First-principles data

Calculations on Sr2Au2Bi (110) [Cmmm] (9.0 Å slab) with GGA-PBEsol yield a work function of 2.59 eV.
With GGA-PBEsol, we obtain for Co2AgCu (11-20) [R-3m] (7.7 Å slab) a work function of 4.35 eV.
With HSE06, we obtain for Ti2TaNbAl12 [P4/mmm] a bulk modulus of 126 GPa.
With GAM, we obtain for a neutral Si-on-Sn antisite in Si4Ge3Sn [Amm2] (32-atom cell, from the pure elements) (remark: doubtful: it includes the strain energy of another functional's geometry) a defect formation energy of -0.96 eV.
With r2SCANh, we obtain for In2Al4N3P3 [P3m1] a calculated widest gap near the Fermi level of 0.245 eV and a calculated gap between filled and empty levels of 0.245 eV.
With r²SCAN, we obtain for Ti2CrCo (110) [P4/mmm] (10.4 Å slab) (remark: doubtful) a density of states within about 0.2 eV of the Fermi level of 0.825 states/eV per atom, a spin polarisation near the Fermi level of -21.64 % and a largest spin moment on one atom of 3.176 μB.
Calculations on the neutral point defect V_Sb in Cs5CuSb2 [R-3m] (32-atom supercell) with HSE06 (remark: doubtful) yield a calculated gap between filled and empty levels of 0.185 eV.
Calculations on NbNiAs (100) [Pnma] (12.5 Å slab) with TM (remark: doubtful: it includes the strain energy of another functional's geometry) yield a surface energy of 2.67 J/m2.
With HSE06, we obtain for a neutral S interstitial in GeBi4S7 [Cm] (36-atom cell) a calculated widest gap near the Fermi level of 1.243 eV and a calculated gap between filled and empty levels of 1.243 eV.
With r2SCAN+D3(BJ), we obtain for a sheet of Ta2W3S10 [Cm] (number of layers: 2) a cleavage energy of 0.51 J/m2.
With SevenNet-l3i5 (machine-learned potential), we obtain for the point defect Pb_Na in Na2Ti6O13 (sodium hexatitanate) [C2/m] (sublattice concentration 1/4) a substitution energy of 1.88 eV.
With HSE06, we obtain for BaCoSe2O8 [R-3] a calculated widest gap near the Fermi level of 4.376 eV, a calculated gap between filled and empty levels of 4.376 eV and a largest spin moment on one atom of 2.733 μB.